DFT results

When a wolframite-type FeMoO4(110) slab (7.1 Å film) is calculated with HSE06 (remark: doubtful), the CBM depth below vacuum is 5.39 eV.
We ran r²SCAN on the (110) surface of triclinic SrPS$_4$ (No. 2) (10.8 Å film) and found that its CBM depth below vacuum is 3.66 eV.